Calculated properties

TaTiCo5Ru (Pmm2); SevenNet-0 (machine-learned potential); elastic Debye temperature 302.5 K
ZrNbBi (Fmmm); GGA-PBEsol; elastic Debye temperature 192.4 K
SrCa2Zn2 (Cmmm); GGA-PBEsol; elastic Debye temperature 221.4 K
MgZr2N3 (Pnma); GGA-PBEsol; elastic Debye temperature 768.9 K
Fe3Pt5Co2 (P2/m); MACE-MPA-0 (machine-learned potential); elastic Debye temperature 349.7 K
ZnCdAs8 (P-1); MACE-MPA-0 (machine-learned potential); elastic Debye temperature 208.4 K
Na4MoN2SO (P1); PET-MAD-S 1.6 (machine-learned potential); elastic Debye temperature 322.7 K
Rb2CdSbH (P21/m); GGA-PBEsol; elastic Debye temperature 148.7 K
Zn4Se2STe (I-42m); SevenNet-l3i5 (machine-learned potential); elastic Debye temperature 240.0 K
Co2Ni3 (C2/m); MACE-MPA-0 (machine-learned potential); elastic Debye temperature 535.6 K
Sr8MgIn2 (Immm); GGA-PBEsol; elastic Debye temperature 175.2 K
Ga2SeSTe (Cc); r2SCAN meta-GGA; elastic Debye temperature 233.9 K
Zr2Sn (Pnma); GGA-PBEsol; elastic Debye temperature 313.9 K
Hf2FeNi6 (C2/m); MACE-MPA-0 (machine-learned potential); elastic Debye temperature 370.6 K
AuGaSe2 (P42/m); GGA-PBEsol; elastic Debye temperature 102.9 K
Ga3Al2P2Sb3 (Cm); PET-OMat-S (machine-learned potential); elastic Debye temperature 310.8 K
Zr3PtN (Cmcm); GGA-PBEsol; elastic Debye temperature 387.5 K
ZnHgSe2 (Cm); Stillinger-Weber (force field); elastic Debye temperature 204.4 K
Sn6Se3S2 (C2/m); PET-OMAD-S (machine-learned potential); elastic Debye temperature 170.4 K
Hf6Nb6SnSi3 (R-3); MACE-MPA-0 (machine-learned potential); elastic Debye temperature 333.7 K
HfTiNi2 (R-3m); GGA-PBEsol; elastic Debye temperature 320.1 K
FrNa2SbS4 (I-42m); GGA-PBEsol; elastic Debye temperature 167.4 K
SbAs2Se6 (C2/c); GGA-PBEsol; elastic Debye temperature 212.2 K
Sr3Pd2Sn3 (C2/m); r2SCAN meta-GGA; elastic Debye temperature 209.2 K
Al5P3Sb2 (Imm2); PET-OMAD-S (machine-learned potential); elastic Debye temperature 379.5 K
SrAg5Se4 (Immm); GGA-PBEsol; elastic Debye temperature 168.9 K
CuIn2Se3Cl (Cm); GGA-PBEsol; elastic Debye temperature 176.4 K
TiTa2W8 (C2/m); GGA-PBEsol; elastic Debye temperature 333.8 K
InPd4Sb3 (Imm2); r2SCAN meta-GGA; elastic Debye temperature 231.0 K
Co12Cu3Pd (P-6m2); PET-OMat-S (machine-learned potential); elastic Debye temperature 422.9 K
PtRh5Al6 (Cmmm); PET-OMat-S (machine-learned potential); elastic Debye temperature 391.3 K
Be2Si2AsP3 (Pm); r2SCAN meta-GGA; elastic Debye temperature 624.3 K